Relaxed structures from a DFT study of O on C's site next to a vacancy of C in C (Fd-3m)

They can include metastable forms and reference structures, such as a clean host or a free molecule. Learned potentials proposed many of the starting structures, and made any amorphous part.

A periodic cell (C214O, charge +1, net moment 1 μB), relaxed in HSE06:
215
Lattice="0 0 10.6793 0 -10.6793 0 10.6793 0 0" pbc="T T T"
C 4.006 -10.236 0.445
C 7.572 -10.245 0.435
C 2.225 -8.458 0.446
C 5.783 -8.453 0.443
C 9.353 -8.469 0.429
C 0.445 -6.677 0.444
C 4.003 -6.676 0.445
C 7.564 -6.673 0.443
C 2.225 -4.896 0.445
C 5.785 -4.895 0.445
C 9.346 -4.893 0.446
C 0.445 -3.11 0.445
C 4.008 -3.117 0.446
C 7.563 -3.115 0.449
C 2.232 -1.339 0.446
C 5.786 -1.335 0.446
C 0.509 -10.215 0.509
C 9.285 -1.397 0.547
C 10.231 -9.374 1.32
C 3.114 -9.348 1.335
C 6.677 -9.341 1.331
C 1.333 -7.57 1.333
C 4.893 -7.564 1.335
C 8.452 -7.57 1.33
C 3.114 -5.786 1.335
C 6.675 -5.784 1.335
C 10.235 -5.786 1.334
C 1.335 -4.003 1.335
C 4.896 -4.006 1.336
C 8.457 -4.004 1.337
C 3.118 -2.227 1.336
C 6.674 -2.224 1.338
C 10.236 -2.224 1.343
C 1.336 -0.458 1.335
C 4.896 -0.445 1.335
C 8.459 -0.449 1.342
C 2.233 -10.237 2.233
C 5.786 -10.236 2.223
C 9.344 -10.24 2.228
C 0.447 -8.458 2.225
C 4.004 -8.455 2.224
C 7.566 -8.456 2.223
C 2.225 -6.677 2.224
C 5.784 -6.674 2.224
C 9.346 -6.679 2.22
C 0.446 -4.896 2.225
C 4.005 -4.896 2.225
C 7.565 -4.895 2.225
C 2.226 -3.116 2.226
C 5.785 -3.116 2.227
C 9.346 -3.124 2.238
C 0.447 -1.339 2.232
C 4.007 -1.337 2.226
C 7.554 -1.335 2.238
C 1.335 -9.348 3.114
C 4.895 -9.344 3.113
C 8.455 -9.346 3.114
C 3.114 -7.566 3.114
C 6.674 -7.564 3.113
C 10.233 -7.568 3.112
C 1.335 -5.786 3.114
C 4.895 -5.785 3.115
C 8.454 -5.786 3.113
C 3.115 -4.006 3.115
C 6.675 -4.005 3.116
C 10.235 -4.01 3.121
C 1.337 -2.227 3.118
C 4.896 -2.226 3.116
C 8.454 -2.226 3.12
C 3.118 -0.448 3.118
C 6.671 -0.445 3.119
C 10.236 -0.447 3.117
C 0.445 -10.236 4.005
C 4.006 -10.235 4.005
C 7.563 -10.234 4.004
C 2.225 -8.455 4.004
C 5.784 -8.453 4.002
C 9.344 -8.454 4.003
C 0.445 -6.676 4.003
C 4.004 -6.675 4.004
C 7.564 -6.674 4.003
C 2.225 -4.896 4.004
C 5.785 -4.894 4.005
C 9.345 -4.897 4.007
C 0.446 -3.117 4.008
C 4.005 -3.116 4.005
C 7.564 -3.115 4.008
C 2.227 -1.337 4.007
C 5.783 -1.335 4.007
C 9.345 -1.336 4.007
C 3.113 -9.344 4.895
C 6.673 -9.343 4.892
C 10.234 -9.343 4.892
C 1.335 -7.564 4.893
C 4.893 -7.564 4.893
C 8.454 -7.562 4.892
C 3.115 -5.785 4.894
C 6.674 -5.783 4.894
C 10.234 -5.785 4.894
C 1.336 -4.006 4.896
C 4.895 -4.005 4.895
C 8.454 -4.003 4.897
C 3.117 -2.226 4.895
C 6.674 -2.225 4.896
C 10.235 -2.224 4.897
C 1.335 -0.445 4.896
C 4.894 -0.445 4.894
C 8.454 -0.444 4.894
C 2.223 -10.236 5.786
C 5.781 -10.232 5.781
C 9.343 -10.232 5.78
C 0.444 -8.453 5.782
C 4.003 -8.453 5.783
C 7.561 -8.45 5.779
C 2.224 -6.674 5.784
C 5.783 -6.672 5.783
C 9.343 -6.67 5.782
C 0.446 -4.895 5.785
C 4.005 -4.894 5.784
C 7.565 -4.892 5.785
C 2.227 -3.116 5.784
C 5.786 -3.114 5.785
C 9.347 -3.111 5.789
C 0.446 -1.335 5.786
C 4.008 -1.335 5.783
C 7.564 -1.333 5.784
C 1.332 -9.341 6.677
C 4.892 -9.343 6.672
C 8.45 -9.34 6.663
C 3.113 -7.564 6.674
C 6.672 -7.561 6.672
C 10.235 -7.556 6.666
C 1.336 -5.784 6.674
C 4.894 -5.783 6.674
C 8.454 -5.78 6.674
C 3.116 -4.005 6.675
C 6.676 -4.002 6.676
C 10.236 -4.003 6.676
C 1.338 -2.224 6.674
C 4.896 -2.225 6.674
C 8.453 -2.219 6.68
C 3.12 -0.445 6.67
C 6.667 -0.445 6.666
C 10.233 -0.442 6.673
C 7.549 -10.223 7.549
C 9.335 -8.44 7.549
C 0.435 -10.245 7.572
C 4.005 -10.234 7.563
C 2.223 -8.456 7.565
C 5.779 -8.45 7.56
C 0.443 -6.673 7.564
C 4.003 -6.674 7.564
C 7.562 -6.668 7.561
C 2.225 -4.895 7.564
C 5.786 -4.892 7.564
C 9.346 -4.89 7.566
C 0.449 -3.115 7.562
C 4.008 -3.115 7.564
C 7.568 -3.111 7.568
C 2.238 -1.335 7.553
C 5.785 -1.333 7.564
C 9.356 -1.318 7.576
C 10.234 -9.309 8.414
C 8.416 -0.443 8.416
C 3.114 -9.346 8.455
C 6.663 -9.34 8.45
C 1.33 -7.57 8.451
C 4.892 -7.562 8.453
C 8.451 -7.554 8.451
C 3.113 -5.786 8.454
C 6.675 -5.78 8.454
C 10.235 -5.781 8.455
C 1.338 -4.004 8.456
C 4.898 -4.003 8.454
C 8.46 -3.996 8.459
C 3.12 -2.226 8.454
C 6.68 -2.219 8.453
C 10.242 -2.205 8.475
C 1.342 -0.449 8.459
C 4.894 -0.444 8.454
C 2.228 -10.24 9.343
C 5.781 -10.232 9.343
O 9.259 -10.152 9.258
C 4.003 -8.454 9.343
C 7.549 -8.44 9.335
C 2.221 -6.679 9.346
C 5.782 -6.67 9.342
C 9.343 -6.67 9.343
C 0.446 -4.893 9.346
C 4.007 -4.897 9.345
C 7.567 -4.89 9.345
C 2.239 -3.124 9.345
C 5.789 -3.111 9.347
C 0.547 -1.397 9.285
C 4.007 -1.336 9.344
C 0.43 -8.469 9.353
C 9.353 -3.103 9.353
C 7.576 -1.318 9.355
C 1.32 -9.374 10.23
C 4.893 -9.343 10.234
C 8.414 -9.309 10.234
C 3.112 -7.568 10.233
C 6.667 -7.556 10.235
C 10.232 -7.566 10.231
C 1.334 -5.786 10.234
C 4.894 -5.785 10.234
C 8.455 -5.781 10.235
C 3.121 -4.01 10.235
C 6.676 -4.003 10.235
C 10.238 -4 10.237
C 1.344 -2.224 10.236
C 4.897 -2.224 10.235
C 8.475 -2.205 10.241
C 3.117 -0.447 10.235
C 6.673 -0.442 10.233

A periodic cell (C214O, charge +2), relaxed in HSE06:
215
Lattice="0 0 10.6793 0 -10.6793 0 10.6793 0 0" pbc="T T T"
C 0.445 -10.231 0.444
C 4.005 -10.236 0.445
C 7.565 -10.235 0.445
C 2.229 -8.455 0.448
C 5.794 -8.464 0.445
C 9.347 -8.451 0.447
C 7.567 -6.675 0.445
C 5.785 -4.898 0.449
C 9.342 -4.892 0.442
C 0.444 -3.114 0.432
C 7.562 -3.115 0.444
C 2.222 -1.333 0.442
C 5.781 -1.338 0.447
C 9.34 -1.331 0.441
C 4.048 -6.718 0.451
C 0.465 -6.644 0.451
C 3.974 -3.135 0.451
C 3.118 -9.349 1.338
C 6.679 -9.349 1.338
C 10.239 -9.34 1.333
C 1.354 -7.553 1.327
C 4.913 -7.583 1.348
C 8.457 -7.564 1.335
C 6.679 -5.787 1.338
C 10.234 -5.779 1.329
C 4.883 -4.024 1.327
C 8.452 -4.004 1.334
C 3.109 -2.224 1.329
C 6.67 -2.229 1.333
C 10.221 -2.211 1.339
C 1.334 -0.443 1.334
C 4.894 -0.448 1.335
C 8.453 -0.443 1.335
O 3.204 -5.874 1.424
C 1.251 -3.921 1.371
C 2.225 -10.236 2.225
C 5.787 -10.239 2.226
C 9.346 -10.232 2.225
C 4.011 -8.468 2.231
C 7.569 -8.457 2.226
C 0.45 -8.449 2.228
C 5.798 -6.681 2.231
C 9.348 -6.673 2.223
C 0.465 -4.9 2.194
C 7.567 -4.895 2.225
C 2.231 -3.135 2.194
C 5.779 -3.12 2.228
C 9.343 -3.113 2.222
C 0.444 -1.333 2.222
C 4.003 -1.339 2.223
C 7.562 -1.337 2.225
C 2.231 -6.718 2.268
C 4.048 -4.9 2.268
C 4.9 -9.352 3.12
C 1.338 -9.346 3.116
C 8.457 -9.345 3.116
C 3.128 -7.583 3.133
C 6.682 -7.57 3.12
C 10.238 -7.563 3.113
C 1.354 -5.777 3.103
C 4.913 -5.798 3.133
C 8.457 -5.785 3.114
C 3.107 -4.024 3.103
C 6.676 -4.007 3.116
C 10.231 -3.996 3.115
C 1.326 -2.222 3.115
C 4.893 -2.228 3.113
C 8.452 -2.224 3.115
C 3.115 -0.448 3.114
C 6.675 -0.448 3.116
C 10.233 -0.443 3.115
C 0.445 -10.234 4.004
C 4.006 -10.239 4.007
C 7.566 -10.236 4.005
C 2.225 -8.464 4.014
C 5.789 -8.458 4.009
C 9.347 -8.455 4.005
C 0.45 -6.678 3.999
C 4.011 -6.681 4.018
C 7.569 -6.676 4.007
C 2.229 -4.898 4.005
C 5.794 -4.895 4.014
C 9.347 -4.897 4.001
C 0.446 -3.115 4.001
C 4.008 -3.12 3.999
C 7.565 -3.115 4.004
C 2.227 -1.338 4.001
C 5.785 -1.337 4.005
C 9.344 -1.335 4.003
C 3.118 -9.349 4.899
C 6.677 -9.347 4.897
C 10.235 -9.344 4.894
C 1.338 -7.566 4.896
C 4.9 -7.57 4.902
C 8.457 -7.565 4.895
C 3.118 -5.787 4.899
C 6.679 -5.787 4.899
C 10.239 -5.783 4.89
C 1.335 -4.005 4.892
C 4.896 -4.007 4.896
C 8.455 -4.003 4.893
C 3.113 -2.229 4.89
C 6.674 -2.225 4.894
C 10.232 -2.223 4.894
C 1.334 -0.446 4.893
C 4.896 -0.448 4.895
C 8.454 -0.445 4.895
C 2.225 -10.235 5.785
C 5.785 -10.236 5.786
C 9.344 -10.234 5.784
C 0.445 -8.454 5.785
C 4.006 -8.457 5.789
C 7.566 -8.455 5.786
C 2.225 -6.675 5.787
C 5.787 -6.676 5.789
C 9.346 -6.675 5.782
C 0.445 -4.894 5.781
C 4.005 -4.895 5.787
C 7.565 -4.895 5.785
C 2.224 -3.115 5.781
C 5.784 -3.115 5.785
C 9.343 -3.114 5.782
C 0.444 -1.334 5.782
C 4.005 -1.337 5.782
C 7.564 -1.335 5.784
C 1.334 -9.343 6.675
C 4.896 -9.345 6.677
C 8.454 -9.345 6.674
C 3.115 -7.564 6.677
C 6.675 -7.565 6.677
C 10.233 -7.565 6.672
C 1.334 -5.783 6.672
C 4.894 -5.785 6.677
C 8.453 -5.785 6.673
C 3.114 -4.004 6.672
C 6.673 -4.003 6.675
C 10.233 -4.003 6.67
C 1.333 -2.223 6.67
C 4.895 -2.224 6.672
C 8.453 -2.224 6.673
C 3.115 -0.443 6.673
C 6.675 -0.445 6.674
C 10.233 -0.444 6.673
C 0.444 -10.232 7.563
C 4.005 -10.232 7.566
C 7.564 -10.234 7.564
C 2.227 -8.451 7.567
C 5.785 -8.455 7.567
C 9.344 -8.453 7.564
C 0.444 -6.671 7.563
C 4.003 -6.673 7.568
C 7.562 -6.675 7.566
C 2.222 -4.892 7.562
C 5.781 -4.897 7.567
C 9.34 -4.891 7.56
C 0.442 -3.112 7.56
C 4.002 -3.113 7.563
C 7.562 -3.114 7.563
C 2.221 -1.331 7.56
C 5.783 -1.335 7.564
C 9.343 -1.333 7.563
C 10.221 -5.788 8.44
C 1.332 -4.001 8.444
C 3.119 -2.211 8.44
C 3.113 -9.34 8.459
C 6.674 -9.344 8.455
C 10.232 -9.343 8.452
C 1.326 -7.565 8.451
C 4.893 -7.563 8.458
C 8.452 -7.565 8.453
C 3.109 -5.779 8.453
C 6.67 -5.783 8.459
C 4.895 -3.996 8.451
C 8.451 -4.003 8.453
C 6.674 -2.223 8.452
C 10.232 -2.222 8.452
C 1.333 -0.441 8.453
C 4.895 -0.443 8.453
C 8.453 -0.444 8.453
C 2.224 -10.231 9.344
C 5.784 -10.234 9.344
C 9.343 -10.232 9.343
C 0.446 -8.45 9.345
C 7.565 -8.454 9.344
C 4.008 -8.449 9.349
C 5.78 -6.678 9.349
C 9.343 -6.671 9.343
C 0.444 -4.882 9.344
C 7.562 -4.894 9.344
C 2.212 -3.114 9.344
C 5.781 -3.115 9.345
C 9.34 -3.112 9.341
C 0.442 -1.331 9.341
C 4.002 -1.333 9.343
C 7.562 -1.334 9.343
C 2.231 -6.644 9.364
C 3.974 -4.9 9.364
C 1.335 -9.342 10.234
C 4.896 -9.346 10.237
C 8.455 -9.343 10.233
C 6.676 -7.566 10.237
C 10.231 -7.565 10.225
C 1.251 -5.821 10.15
C 8.452 -5.784 10.234
C 6.672 -4.005 10.234
C 10.224 -4.001 10.231
C 3.151 -3.921 10.15
C 1.332 -2.214 10.231
C 4.895 -2.222 10.225
C 8.451 -2.223 10.233
C 3.114 -0.443 10.234
C 6.673 -0.446 10.233
C 10.233 -0.441 10.233
C 3.107 -7.553 10.253
C 4.883 -5.777 10.253

A periodic cell (C214O, charge +2), relaxed in HSE06:
215
Lattice="0 0 10.6793 0 -10.6793 0 10.6793 0 0" pbc="T T T"
C 4.007 -10.235 0.445
C 7.576 -10.242 0.425
C 5.784 -8.453 0.441
C 9.352 -8.466 0.425
C 0.445 -6.677 0.444
C 4.004 -6.676 0.445
C 7.564 -6.673 0.441
C 2.227 -4.898 0.446
C 5.786 -4.894 0.445
C 9.346 -4.897 0.445
C 0.448 -3.125 0.447
C 4.009 -3.116 0.446
C 2.235 -1.338 0.447
C 5.788 -1.334 0.444
C 0.529 -10.198 0.528
C 2.228 -8.454 0.453
C 7.565 -3.118 0.453
C 9.308 -1.419 0.528
C 10.229 -9.375 1.314
C 3.116 -9.347 1.335
C 6.68 -9.341 1.329
C 1.335 -7.568 1.333
C 4.895 -7.565 1.334
C 8.452 -7.569 1.329
C 3.116 -5.787 1.335
C 6.675 -5.784 1.334
C 10.235 -5.787 1.334
C 1.338 -4.009 1.337
C 4.897 -4.005 1.335
C 8.458 -4.006 1.335
C 3.119 -2.228 1.337
C 6.679 -2.224 1.333
C 10.248 -2.225 1.335
C 1.336 -0.458 1.335
C 4.898 -0.445 1.334
C 8.485 -0.439 1.314
C 2.239 -10.23 2.238
C 5.79 -10.236 2.219
C 9.35 -10.239 2.225
C 0.454 -8.454 2.227
C 4.007 -8.454 2.225
C 7.567 -8.456 2.22
C 2.227 -6.675 2.226
C 5.785 -6.674 2.223
C 9.346 -6.679 2.219
C 0.447 -4.898 2.225
C 4.006 -4.896 2.225
C 7.564 -4.897 2.225
C 2.228 -3.117 2.226
C 5.786 -3.116 2.226
C 9.341 -3.128 2.238
C 0.449 -1.338 2.234
C 4.009 -1.336 2.225
C 7.565 -1.344 2.227
C 1.337 -9.347 3.115
C 4.897 -9.344 3.112
C 8.456 -9.346 3.11
C 3.115 -7.566 3.114
C 6.675 -7.564 3.111
C 10.232 -7.568 3.111
C 1.336 -5.787 3.115
C 4.895 -5.785 3.114
C 8.455 -5.786 3.112
C 3.117 -4.006 3.115
C 6.676 -4.005 3.114
C 10.238 -4.009 3.118
C 1.338 -2.228 3.118
C 4.897 -2.226 3.115
C 8.458 -2.226 3.115
C 3.119 -0.449 3.118
C 6.679 -0.443 3.111
C 10.238 -0.448 3.116
C 0.446 -10.235 4.006
C 4.006 -10.234 4.005
C 7.565 -10.234 4.001
C 2.226 -8.454 4.006
C 5.784 -8.453 4.001
C 9.344 -8.455 4.001
C 0.446 -6.676 4.003
C 4.005 -6.674 4.004
C 7.564 -6.674 4.001
C 2.226 -4.896 4.005
C 5.785 -4.894 4.004
C 9.345 -4.896 4.005
C 0.447 -3.116 4.008
C 4.006 -3.116 4.005
C 7.564 -3.116 4.006
C 2.227 -1.336 4.008
C 5.786 -1.336 4.003
C 9.346 -1.335 4.006
C 3.113 -9.344 4.896
C 6.673 -9.342 4.889
C 10.234 -9.343 4.891
C 1.335 -7.565 4.893
C 4.893 -7.564 4.892
C 8.453 -7.562 4.889
C 3.115 -5.785 4.894
C 6.674 -5.783 4.892
C 10.234 -5.783 4.893
C 1.336 -4.006 4.896
C 4.895 -4.004 4.894
C 8.455 -4.003 4.896
C 3.116 -2.226 4.896
C 6.675 -2.225 4.893
C 10.235 -2.224 4.897
C 1.335 -0.445 4.897
C 4.894 -0.444 4.893
C 8.454 -0.444 4.892
C 2.221 -10.236 5.788
C 5.78 -10.231 5.779
C 9.342 -10.231 5.779
C 0.442 -8.453 5.782
C 4.002 -8.453 5.783
C 7.56 -8.449 5.776
C 2.224 -6.674 5.784
C 5.783 -6.672 5.781
C 9.342 -6.669 5.779
C 0.446 -4.894 5.785
C 4.005 -4.894 5.783
C 7.564 -4.892 5.783
C 2.227 -3.116 5.784
C 5.785 -3.114 5.784
C 9.346 -3.11 5.788
C 0.445 -1.334 5.786
C 4.004 -1.336 5.785
C 7.564 -1.332 5.782
C 1.33 -9.341 6.679
C 4.89 -9.342 6.671
C 8.449 -9.338 6.66
C 3.113 -7.564 6.673
C 6.671 -7.56 6.669
C 10.234 -7.554 6.664
C 1.335 -5.784 6.674
C 4.893 -5.783 6.673
C 8.453 -5.78 6.671
C 3.115 -4.005 6.675
C 6.675 -4.002 6.673
C 10.232 -4.001 6.677
C 1.335 -2.224 6.677
C 4.895 -2.225 6.674
C 8.452 -2.219 6.679
C 3.112 -0.443 6.677
C 6.665 -0.444 6.664
C 10.231 -0.441 6.673
C 7.547 -10.221 7.545
C 9.331 -8.436 7.545
C 0.426 -10.242 7.575
C 4.002 -10.234 7.564
C 2.222 -8.456 7.565
C 5.777 -8.449 7.558
C 0.442 -6.673 7.562
C 4.002 -6.674 7.562
C 7.56 -6.667 7.558
C 2.226 -4.897 7.563
C 5.784 -4.892 7.562
C 9.344 -4.892 7.564
C 0.454 -3.118 7.563
C 4.007 -3.116 7.563
C 7.567 -3.111 7.565
C 2.228 -1.344 7.563
C 5.784 -1.332 7.562
C 9.352 -1.315 7.575
C 6.661 -9.338 8.447
C 10.229 -9.301 8.41
C 8.449 -7.551 8.447
C 8.411 -0.439 8.41
C 3.111 -9.346 8.455
C 1.33 -7.569 8.45
C 4.89 -7.562 8.452
C 3.113 -5.786 8.453
C 6.673 -5.78 8.452
C 10.234 -5.782 8.453
C 1.337 -4.006 8.457
C 4.897 -4.003 8.453
C 8.456 -4.001 8.455
C 3.116 -2.226 8.457
C 6.68 -2.219 8.45
C 10.229 -2.205 8.484
C 1.315 -0.439 8.484
C 4.893 -0.444 8.453
C 2.226 -10.239 9.349
C 5.78 -10.231 9.341
O 9.256 -10.145 9.254
C 4.002 -8.455 9.343
C 7.546 -8.436 9.33
C 2.221 -6.679 9.345
C 5.78 -6.669 9.341
C 9.342 -6.67 9.341
C 0.446 -4.897 9.344
C 4.006 -4.896 9.343
C 7.565 -4.892 9.343
C 2.239 -3.128 9.34
C 5.79 -3.11 9.345
C 9.35 -3.115 9.349
C 0.529 -1.419 9.307
C 4.007 -1.335 9.344
C 0.426 -8.466 9.351
C 7.576 -1.315 9.351
C 1.315 -9.375 10.227
C 4.893 -9.343 10.233
C 8.411 -9.301 10.227
C 3.112 -7.568 10.231
C 6.665 -7.554 10.233
C 10.231 -7.564 10.23
C 1.335 -5.787 10.234
C 4.894 -5.783 10.233
C 8.454 -5.782 10.233
C 3.119 -4.009 10.237
C 6.679 -4.001 10.231
C 10.238 -4.007 10.236
C 1.336 -2.225 10.246
C 4.898 -2.224 10.234
C 8.485 -2.205 10.227
C 3.117 -0.448 10.236
C 6.674 -0.441 10.23

A periodic cell (C214O, charge +1, net moment 1 μB), relaxed in HSE06:
215
Lattice="0 0 10.6793 0 -10.6793 0 10.6793 0 0" pbc="T T T"
C 4.007 -10.234 0.445
C 7.576 -10.245 0.427
C 5.784 -8.454 0.442
C 9.356 -8.466 0.427
C 2.238 -8.443 0.444
C 0.446 -6.675 0.444
C 4.007 -6.672 0.444
C 7.564 -6.674 0.442
C 2.226 -4.897 0.446
C 5.783 -4.897 0.444
C 9.345 -4.897 0.445
C 0.446 -3.122 0.448
C 4.007 -3.116 0.446
C 7.554 -3.128 0.444
C 2.232 -1.336 0.448
C 5.786 -1.336 0.444
C 0.547 -10.175 0.505
C 9.285 -1.437 0.506
C 10.241 -9.365 1.314
C 3.12 -9.344 1.335
C 6.68 -9.343 1.328
C 1.338 -7.564 1.333
C 4.896 -7.564 1.334
C 8.453 -7.57 1.328
C 3.116 -5.785 1.335
C 6.674 -5.786 1.334
C 10.235 -5.787 1.333
C 1.336 -4.008 1.336
C 4.895 -4.006 1.335
C 8.454 -4.009 1.335
C 3.118 -2.226 1.336
C 6.674 -2.228 1.333
C 10.236 -2.233 1.333
C 8.475 -0.452 1.314
C 1.344 -0.447 1.332
C 4.897 -0.445 1.333
C 2.239 -10.235 2.233
C 5.789 -10.236 2.22
C 9.353 -10.243 2.212
C 0.449 -8.452 2.224
C 4.008 -8.454 2.224
C 7.568 -8.457 2.22
C 2.227 -6.674 2.225
C 5.786 -6.675 2.223
C 9.347 -6.679 2.22
C 0.446 -4.898 2.226
C 4.005 -4.895 2.225
C 7.564 -4.897 2.224
C 2.226 -3.116 2.225
C 5.784 -3.116 2.225
C 9.345 -3.128 2.233
C 0.445 -1.335 2.219
C 4.008 -1.336 2.226
C 7.562 -1.339 2.224
C 1.337 -9.346 3.113
C 4.898 -9.344 3.112
C 8.459 -9.349 3.105
C 3.116 -7.565 3.114
C 6.676 -7.565 3.111
C 10.235 -7.566 3.112
C 1.336 -5.785 3.115
C 4.895 -5.785 3.114
C 8.454 -5.787 3.112
C 3.115 -4.005 3.115
C 6.675 -4.005 3.114
C 10.235 -4.01 3.119
C 1.335 -2.225 3.112
C 4.896 -2.226 3.115
C 8.456 -2.227 3.113
C 3.121 -0.446 3.119
C 6.676 -0.446 3.112
C 10.237 -0.448 3.108
C 0.446 -10.235 4.002
C 4.007 -10.235 4.006
C 7.567 -10.235 3.999
C 2.225 -8.454 4.004
C 5.785 -8.454 4.001
C 9.345 -8.456 3.999
C 0.446 -6.675 4.004
C 4.005 -6.674 4.003
C 7.564 -6.675 4.001
C 2.225 -4.894 4.005
C 5.784 -4.894 4.003
C 9.345 -4.897 4.006
C 0.446 -3.115 4.005
C 4.005 -3.115 4.005
C 7.565 -3.115 4.004
C 2.225 -1.335 4.005
C 5.785 -1.335 4.004
C 9.346 -1.335 4.002
C 3.113 -9.344 4.895
C 6.675 -9.344 4.889
C 10.235 -9.345 4.89
C 1.335 -7.564 4.893
C 4.894 -7.564 4.892
C 8.454 -7.564 4.889
C 3.115 -5.784 4.894
C 6.674 -5.784 4.892
C 10.234 -5.784 4.894
C 1.335 -4.004 4.895
C 4.894 -4.004 4.894
C 8.454 -4.003 4.895
C 3.114 -2.225 4.895
C 6.675 -2.225 4.893
C 10.234 -2.223 4.895
C 1.334 -0.445 4.895
C 4.894 -0.445 4.894
C 8.455 -0.445 4.89
C 2.22 -10.236 5.788
C 5.782 -10.232 5.779
C 9.343 -10.233 5.779
C 0.443 -8.454 5.782
C 4.003 -8.453 5.783
C 7.561 -8.451 5.777
C 2.224 -6.674 5.783
C 5.783 -6.673 5.781
C 9.342 -6.671 5.779
C 0.445 -4.893 5.785
C 4.004 -4.894 5.784
C 7.564 -4.892 5.783
C 2.224 -3.114 5.786
C 5.784 -3.114 5.783
C 9.346 -3.11 5.788
C 0.444 -1.334 5.786
C 4.003 -1.335 5.785
C 7.564 -1.333 5.782
C 1.33 -9.341 6.679
C 4.892 -9.343 6.671
C 8.451 -9.34 6.663
C 3.113 -7.564 6.673
C 6.672 -7.562 6.67
C 10.235 -7.556 6.665
C 1.335 -5.783 6.673
C 4.893 -5.783 6.673
C 8.453 -5.781 6.671
C 3.114 -4.004 6.675
C 6.674 -4.003 6.673
C 10.233 -4.002 6.677
C 1.333 -2.223 6.679
C 4.893 -2.225 6.673
C 8.452 -2.22 6.679
C 3.112 -0.443 6.677
C 6.666 -0.445 6.665
C 10.231 -0.442 6.675
C 7.549 -10.224 7.549
C 9.335 -8.439 7.549
C 0.429 -10.242 7.578
C 4.003 -10.233 7.563
C 2.223 -8.455 7.565
C 5.779 -8.45 7.559
C 0.444 -6.672 7.562
C 4.003 -6.673 7.562
C 7.56 -6.669 7.559
C 2.224 -4.894 7.564
C 5.784 -4.892 7.562
C 9.343 -4.893 7.563
C 0.446 -3.114 7.567
C 4.004 -3.114 7.564
C 7.565 -3.113 7.565
C 2.225 -1.336 7.567
C 5.782 -1.333 7.562
C 9.353 -1.319 7.578
C 6.663 -9.34 8.449
C 10.234 -9.304 8.418
C 1.331 -7.567 8.45
C 8.45 -7.553 8.449
C 6.677 -2.221 8.45
C 8.414 -0.444 8.418
C 3.114 -9.345 8.455
C 4.892 -7.562 8.451
C 3.113 -5.784 8.453
C 6.673 -5.781 8.451
C 10.234 -5.782 8.452
C 1.335 -4.004 8.457
C 4.895 -4.003 8.453
C 8.455 -4.004 8.455
C 3.114 -2.225 8.457
C 10.23 -2.209 8.484
C 1.32 -0.441 8.483
C 4.892 -0.444 8.452
C 2.228 -10.233 9.349
C 5.781 -10.233 9.341
O 9.258 -10.148 9.261
C 4.005 -8.453 9.343
C 7.549 -8.439 9.332
C 2.223 -6.676 9.345
C 5.781 -6.671 9.341
C 9.343 -6.67 9.341
C 0.445 -4.895 9.345
C 4.005 -4.895 9.344
C 7.563 -4.894 9.343
C 2.233 -3.123 9.346
C 5.786 -3.113 9.345
C 9.343 -3.117 9.349
C 0.509 -1.399 9.324
C 4.005 -1.334 9.345
C 0.435 -8.462 9.354
C 7.572 -1.324 9.354
C 1.342 -9.348 10.237
C 4.894 -9.343 10.233
C 8.416 -9.305 10.231
C 3.12 -7.56 10.233
C 6.666 -7.556 10.233
C 10.233 -7.563 10.23
C 1.335 -5.785 10.234
C 4.894 -5.784 10.233
C 8.454 -5.783 10.233
C 3.118 -4.008 10.236
C 6.67 -4.009 10.233
C 10.236 -4.006 10.236
C 1.336 -2.225 10.246
C 4.896 -2.224 10.234
C 8.459 -2.231 10.237
C 3.117 -0.446 10.236
C 6.673 -0.443 10.23
